Computed values

When AgIn2Sn in P4mm, #99 is calculated with SCAN (remark: doubtful: it includes the strain energy of another functional's geometry), the E_form is 0.05 eV/atom. We ran r²SCAN+SOC on HfWN2 in P-6m2, #187 and found that its near-Fermi-level density of states (DOS, window half-width ≈ 0.2 eV) is 0.389 states/eV per atom and its Fermi-surface average of v_F is 5.922 10⁵ m/s. We ran PBEsol+DMFT on ZrRhNiCu in Pmmm (+3% uniaxial strain along [001]) and found that its largest paramagnetic-state d-shell local moment at long times is 0.028 Bohr magnetons, its largest instantaneous d-shell magnetic moment is 1.179 Bohr magnetons and its quasiparticle mass enhancement 1/Z is 1.060. When CrB3 in R-3m is calculated with TM, the average volume per atom is 7.8 Å3/atom. When GaAlN2 in R-3m (at 16 GPa) is calculated with rSCAN, the calculated E_g^dir is 4.037 eV. We ran MS-B86bl on Ti2Ni in I4/mmm, #139 (on the lattice of Ti2Au) and found that its calculated bandgap energy is 0.00 eV. When CaYIrRh3 in R3m, #160 (+1.2% shear strain between [0001] and [1-100]) is calculated with LAK, the near-Fermi-level density of states (DOS, window half-width ≈ 0.2 eV) is 0.777 states/eV per atom. We ran PET-OMAD-S (machine-learned potential) on In8P3As4Sb in Pm, #6 and found that its E_form is -0.17 eV/atom.